When Pt₂Si₃ [Pnma] is calculated with DFT-r2SCAN, the Pt 5d PDOS per atom integrated over occupied states is 8.9, the occupied Pt 5d band center relative to the Fermi level is -4.62 eV, the Si 3p PDOS per atom integrated over occupied states is 2.7 and the occupied Si 3p band center relative to the Fermi level is -4.15 eV.
We ran r2SCAN+U on Li₆MnFe₃(PO₄)₆ [P1] and found that its O 2p PDOS per atom integrated over occupied states is 5.1 and its VBM-referenced center of mass of the occupied O 2p partial DOS is -3.32 eV.
When Co₂Fe₃Ti(PO₄)₆ [R3] is calculated with r2SCAN+U, the Co 3d PDOS per atom integrated over occupied states is 7.0, the VBM-referenced center of mass of the occupied Co 3d partial DOS is -3.57 eV, the Fe 3d PDOS per atom integrated over occupied states is 5.6, the VBM-referenced center of mass of the occupied Fe 3d partial DOS is -5.60 eV, the Ti 3d PDOS per atom integrated over occupied states is 1.9 and the VBM-referenced center of mass of the occupied Ti 3d partial DOS is -4.13 eV.
We ran DFT-r2SCAN on YCuSi₂ [P2₁/m] and found that its Y 4d PDOS per atom integrated over occupied states is 2.3, its occupied Y 4d band center relative to the Fermi level is -3.13 eV, its Cu 3d PDOS per atom integrated over occupied states is 9.7, its occupied Cu 3d band center relative to the Fermi level is -4.57 eV, its Si 3p PDOS per atom integrated over occupied states is 3.0 and its occupied Si 3p band center relative to the Fermi level is -4.17 eV.
We ran DFT-r2SCAN on RbCu₂TaS₄ [Ama2] and found that its Rb 4p PDOS per atom integrated over occupied states is 6.0, its VBM-referenced center of mass of the occupied Rb 4p partial DOS is -10.96 eV, its Cu 3d PDOS per atom integrated over occupied states is 9.7, its VBM-referenced center of mass of the occupied Cu 3d partial DOS is -2.05 eV, its Ta 5d PDOS per atom integrated over occupied states is 3.9 and its S 3p PDOS per atom integrated over occupied states is 4.7.
When BaBiF7 [P21/c] is calculated with DFT-r2SCAN, the F 2p PDOS per atom integrated over occupied states is 5.6 and the VBM-referenced center of mass of the occupied F 2p partial DOS is -1.49 eV.
We ran DFT-r2SCAN on Pd₆BiSb₂ [P-62m] and found that its Sb 5s PDOS per atom integrated over occupied states is 1.6, its occupied Sb 5s band center relative to the Fermi level is -10.21 eV, its Sb 5p PDOS per atom integrated over occupied states is 3.2 and its occupied Sb 5p band center relative to the Fermi level is -4.56 eV.
We ran DFT-r2SCAN on Ca₆PdAg₅ [Cmmm] and found that its Pd 4d PDOS per atom integrated over occupied states is 9.7, its occupied Pd 4d band center relative to the Fermi level is -2.76 eV, its Ag 4d PDOS per atom integrated over occupied states is 9.9 and its occupied Ag 4d band center relative to the Fermi level is -5.12 eV.
When LiCm₂IrO₆ [P2₁/c] is calculated with DFT-r2SCAN, the Cm 6d electron count per atom (filled states) is 1.2, the Cm 6d band centre vs. E_F (occupied states) is -4.37 eV, the Cm 5f electron count per atom (filled states) is 7.1, the Cm 5f band centre vs. E_F (occupied states) is -1.90 eV, the Ir 5d PDOS per atom integrated over occupied states is 6.4 and the occupied Ir 5d band center relative to the Fermi level is -4.62 eV.
When Ce₃Mg₂Pt₃Ga [Amm2] is calculated with DFT-r2SCAN, the Ga 4s PDOS per atom integrated over occupied states is 1.3, the occupied Ga 4s band center relative to the Fermi level is -6.39 eV, the Ga 4p PDOS per atom integrated over occupied states is 2.2 and the occupied Ga 4p band center relative to the Fermi level is -2.64 eV.
When La₆AgAu₅ [Immm] is calculated with DFT-r2SCAN, the La 5d PDOS per atom integrated over occupied states is 2.2, the occupied La 5d band center relative to the Fermi level is -2.28 eV, the La 4f PDOS per atom integrated over occupied states is 0.2, the occupied La 4f band center relative to the Fermi level is -1.99 eV, the Ag 4d PDOS per atom integrated over occupied states is 9.7 and the occupied Ag 4d band center relative to the Fermi level is -5.05 eV.
We ran DFT-r2SCAN on Ba2Au3In4Bi [P-4m2] and found that its In 5p PDOS per atom integrated over occupied states is 2.4, its occupied In 5p band center relative to the Fermi level is -2.71 eV, its Bi 6s PDOS per atom integrated over occupied states is 1.7, its occupied Bi 6s band center relative to the Fermi level is -11.15 eV, its Bi 6p PDOS per atom integrated over occupied states is 3.5 and its occupied Bi 6p band center relative to the Fermi level is -3.28 eV.
We ran r2SCAN+rVV10 on Ca₆PdSb₂ [P-62m] and found that its Pd 4d PDOS per atom integrated over occupied states is 9.7, its occupied Pd 4d band center relative to the Fermi level is -2.79 eV, its Sb 5s PDOS per atom integrated over occupied states is 1.8, its occupied Sb 5s band center relative to the Fermi level is -9.38 eV, its Sb 5p PDOS per atom integrated over occupied states is 5.0 and its occupied Sb 5p band center relative to the Fermi level is -2.53 eV.
When LaNiP₂ [I-4m2] is calculated with DFT-r2SCAN, the La 5d PDOS per atom integrated over occupied states is 2.2, the La 4f PDOS per atom integrated over occupied states is 0.2, the occupied La 4f band center relative to the Fermi level is -1.86 eV, the Ni 3d PDOS per atom integrated over occupied states is 8.8, the occupied Ni 3d band center relative to the Fermi level is -1.97 eV and the P 3p PDOS per atom integrated over occupied states is 3.6.
When Mg₂Pt₄AlSi₃ [P-4m2] is calculated with DFT-r2SCAN, the Pt 5d PDOS per atom integrated over occupied states is 9.0, the occupied Pt 5d band center relative to the Fermi level is -4.74 eV, the Al 3p PDOS per atom integrated over occupied states is 2.3, the occupied Al 3p band center relative to the Fermi level is -4.83 eV, the Si 3p PDOS per atom integrated over occupied states is 3.1 and the occupied Si 3p band center relative to the Fermi level is -4.62 eV.
When C15H10ClNO [P-1] is calculated with r2SCAN+rVV10, the N 2p PDOS per atom integrated over occupied states is 3.3, the VBM-referenced center of mass of the occupied N 2p partial DOS is -3.30 eV, the Cl 3p PDOS per atom integrated over occupied states is 5.1 and the VBM-referenced center of mass of the occupied Cl 3p partial DOS is -3.23 eV.